{"compound": "Au1 Bi1 Zr6", "space_group": "Pm3̄, no. 200", "method": "r2SCAN", "stiffness coefficient c11 [GPa]": 213, "stiffness coefficient c12 [GPa]": 62.2, "stiffness coefficient c44 [GPa]": 51.7}
{"compound": "La11 O24 Y5", "space_group": "C2, no. 5", "method": "HSE06", "calculated minimum vertical gap between the valence and conduction bands [eV]": 4.82, "calculated electronic band gap E_g with SOC included [eV]": 4.60}
{"compound": "B1 Co4 P3", "space_group": "Pm, no. 6", "method": "r2SCAN", "CIE 1976 lightness": 76, "a*": -2, "b*": 5, "chroma in the CIE L*a*b* colour space": 5}
{"compound": "Ag2 Cl8 Cr1 Tl1", "space_group": "P2/m, no. 10", "method": "r²SCAN+U+rVV10", "hull distance [meV atom⁻¹]": 30, "calculated density [g/cc]": 4.45, "DFT+SOC formation energy [eV/atom]": -0.929}
{"compound": "Li3CuNp2Se6", "space_group": "C2/m", "method": "r2SCAN", "hull distance [meV atom⁻¹]": 59, "atomisation energy per atom [eV/atom]": 4.05, "calculated density [g/cc]": 6.43}
{"compound": "caesium sodium bismuth chloride (Cs₂NaBiCl₆)", "space_group": "R3̄, no. 148", "method": "r²SCAN+rVV10", "basal-plane hole effective mass [m₀]": 3.1, "c-axis hole mass m_h,c [m₀]": 2.8}
{"compound": "Cu1 In6 Rh5", "space_group": "P2/m, no. 10", "method": "r2SCAN", "bulk modulus B_0 [GPa]": 156}
{"compound": "Cl1 P1 S5", "space_group": "P1, no. 1", "method": "r²SCAN+rVV10", "energy spacing of the two uppermost valence bands [eV]": 0.24}
{"compound": "Ti2MoC2", "space_group": "C2/m", "method": "r2SCAN", "(ρλ)_max (worst transport axis) [×10⁻¹⁶ Ω m²]": 19.3}
{"compound": "F15 Ti1 Zr3", "space_group": "C2/c, no. 15", "method": "r²SCAN+U shifted to the HSE06 gap", "RI (long-wavelength limit)": 1.61, "ion-clamped dielectric constant": 2.58, "refractive index at a wavelength of 589 nm": 1.62, "long-wavelength refractive-index anisotropy": 0.004, "double refraction for 589 nm light": 0.003, "Abbe coefficient": 54}
{"compound": "Ti6MoPd", "space_group": "I4/mmm", "method": "r2SCAN", "bulk modulus B_0 [GPa]": 132}
{"compound": "Ag6 Au1 Zn2", "space_group": "C2/m, no. 12", "method": "r2SCAN", "CIE 1976 lightness": 94, "a*": -2, "b*": 10, "chroma in the CIE L*a*b* colour space": 10}
{"compound": "Cl8 Ru1 Zn2", "space_group": "P1̄, no. 2", "method": "r²SCAN+rVV10", "electron effective mass m* [m₀]": 11.00}
{"compound": "Ni2 Pt1 Si2", "space_group": "P4/mbm, no. 127", "method": "r2SCAN", "volume per atom [Å3/atom]": 12.1}
{"compound": "As2 Ba1 Bi1", "space_group": "C2/m, no. 12", "method": "r²SCAN+rVV10", "Ba 5p electron count per atom (filled states)": 6.0, "normalized first moment of the occupied Ba 5p projected density of states about E_F [eV]": -14.02, "Bi 6s electron count per atom (filled states)": 1.8, "normalized first moment of the occupied Bi 6s projected density of states about E_F [eV]": -11.36, "Bi 6p electron count per atom (filled states)": 3.1, "normalized first moment of the occupied Bi 6p projected density of states about E_F [eV]": -3.43}
{"compound": "Co3 Mg2 P1", "space_group": "P6₃/mmc, no. 194", "method": "r²SCAN with spin–orbit coupling", "local orbital moment on Co for spin quantisation along the c axis [Bohr magnetons]": 0.072, "local orbital moment on Co for spin quantisation along the a axis [Bohr magnetons]": 0.056}
{"compound": "Cu1 F6 Mo1", "space_group": "P1̄, no. 2", "method": "r²SCAN+U", "magnitude of the Mo quadrupole coupling constant [MHz]": 5.76, "highest-frequency Mo NQR line [MHz]": 1.58}
{"compound": "Ca1 La1 Ni2", "space_group": "Amm2, no. 38", "method": "r2SCAN", "Ni–Ni nearest-neighbor distance [Å]": 2.42, "La–Ni nearest-neighbor distance [Å]": 2.89, "Ca–Ni nearest-neighbor distance [Å]": 2.97}
{"compound": "SrCa2VF8", "space_group": "P2/m", "method": "r²SCAN+U", "B/G ratio": 2.18, "v_l [km s⁻¹]": 5.96, "transverse wave speed c_T [km s⁻¹]": 3.18, "average acoustic velocity [km s⁻¹]": 3.55, "Debye temperature θ_D [K]": 442, "κ_L,min [W/(m K)]": 1.2}
{"compound": "Mn1 Mo2 Ta3", "space_group": "Cmmm, no. 65", "method": "r2SCAN", "density of states at the Fermi energy including spin-orbit interaction [per eV per atom]": 0.57}
{"compound": "HfFe5B2", "space_group": "Immm", "method": "r2SCAN", "Hf-projected spin moment magnitude from a calculation with spin-orbit coupling [Bohr magnetons]": 0.19, "Fe-projected spin moment magnitude from a calculation with spin-orbit coupling [Bohr magnetons]": 2.34, "B-projected spin moment magnitude from a calculation with spin-orbit coupling [Bohr magnetons]": 0.18, "total spin magnetization with SOC [μB per formula unit]": 10.88}
{"compound": "La2 Li1 O6 Tc1", "space_group": "P2₁/c, no. 14", "method": "r2SCAN", "total magnetic moment per atom [μ_B/atom]": 0.20}
{"compound": "Ba1 Ce2 Co1 S5", "space_group": "I4/mcm, no. 140", "method": "r2SCAN", "logarithmic volume derivative of the magnetic moment": 0.88, "bulk modulus B [GPa]": 55.2}
{"compound": "Zn7Ga3", "space_group": "C2/m", "method": "r2SCAN", "stiffness coefficient c46 [GPa]": -2.8}